First-principles data

YRu4Sn6 (I-42m), Si substituting for Sn (site 1 of 2), 1 in 18
functional: DFT (PBEsol)
substitution energy E_sub: -0.26 eV

Pt3B2 (R-3c), Ga incorporated on the B sublattice, site fraction 1/16
functional: DFT (PBEsol)
substitution energy E_sub: 0.26 eV

CuHgF5 (P-1), Br incorporated on the F sublattice (next to 2 Cu), site fraction 1/20
functional: DFT (PBEsol)
substitution energy E_sub: 1.73 eV

ordered CaIrGa0.5Al0.5 (C2/c), Au incorporated on the Ir sublattice, site fraction 1/8
functional: hybrid DFT (HSE06)
remark: doubtful
substitution energy E_sub: -0.07 eV

AgCu7 (Cmmm), In incorporated on the Ag sublattice, site fraction 1/4
functional: PET-MAD-S 1.6 (machine-learned potential)
substitution energy E_sub: -0.12 eV

Sn3Ge3Se2Te4 (P1), Sb incorporated on the Ge sublattice (site 3 of 3), site fraction 1/6
functional: rVV10
remark: doubtful
substitution energy E_sub: 0.63 eV

Sr2SnO4 (Cmce), Rh incorporated on the Sn sublattice, site fraction 1/4
functional: DFT (r2SCAN)
substitution energy E_sub: 3.20 eV

Ge7S2Se4Te (R3m), As substituting for Te, 1 in 4
functional: DFT (r2SCAN)
substitution energy E_sub: 0.22 eV

V2Pt9Au (P4/mmm), Ni incorporated on the Pt sublattice (site 4 of 4), site fraction 1/18
functional: PET-OMat-S (machine-learned potential)
substitution energy E_sub: 0.10 eV

La3CoBi (R-3m), In incorporated on the Bi sublattice, site fraction 1/7
functional: DFT (LDA)
remark: doubtful: it includes the strain energy of another functional's geometry
substitution energy E_sub: 0.97 eV

MgNi2Sb (Fm-3m), Pb substituting for Sb, 1 in 8
functional: PET-MAD-S 1.6 (machine-learned potential)
substitution energy E_sub: 0.82 eV

Ga6AlAs4Sb3 (P1), Sn incorporated on the As sublattice (site 2 of 4), site fraction 1/8
functional: DFT (PBEsol)
substitution energy E_sub: 1.08 eV

Ni6SiSb (P4/mmm), Ge substituting for Sb, 1 in 4
functional: DFT (r2SCAN)
substitution energy E_sub: -0.69 eV

SnBiSe (P3m1), Pb incorporated on the Bi sublattice (next to 3 Bi and 3 Se), site fraction 1/8
functional: DFT (LDA)
remark: doubtful: it includes the strain energy of another functional's geometry
substitution energy E_sub: 0.11 eV

Fe-langasite Sr3Fe3Si2SbO14, Ni incorporated on the Fe sublattice, site fraction 1/6
functional: hybrid DFT (HSE06)
remark: not the ground state
substitution energy E_sub: 2.16 eV

GaAl5N3P3 (P3m1), Sn incorporated on the P sublattice (next to 4 Al), site fraction 1/12
functional: SOGGA11
remark: doubtful
substitution energy E_sub: 3.01 eV

BaCu2O2 (I41/amd), Zr substituting for Cu, 1 in 12
functional: DFT (r2SCAN)
substitution energy E_sub: 0.09 eV

CoPdCuSn (P3m1), Ni incorporated on the Co sublattice, site fraction 1/9
functional: DFT (PBEsol)
substitution energy E_sub: -0.68 eV

β-MoB2 (R-3m), Ga incorporated on the Mo sublattice, site fraction 1/8
functional: DFT (LDA)
remark: doubtful: it includes the strain energy of another functional's geometry
substitution energy E_sub: 3.40 eV

BaYF5 (C2/c), La substituting for Y, 1 in 4
functional: DFT (r2SCAN)
substitution energy E_sub: 0.34 eV

Hf2Si (I4/mcm), Pd incorporated on the Si sublattice, site fraction 1/8
functional: rMS-RPBEl
substitution energy E_sub: 1.30 eV

TaTe4 (C2/c), Al substituting for Ta, 1 in 6
functional: DFT (r2SCAN)
remark: doubtful
substitution energy E_sub: 1.31 eV

LaPt4Pd (P-6m2), In substituting for Pd, 1 in 6
functional: SevenNet-0 (machine-learned potential)
substitution energy E_sub: -0.27 eV

SbTe (P-3m1), Sc incorporated on the Sb sublattice (site 1 of 3), site fraction 1/18
functional: hybrid DFT (HSE06)
remark: doubtful: it includes the strain energy of another functional's geometry
substitution energy E_sub: -3.30 eV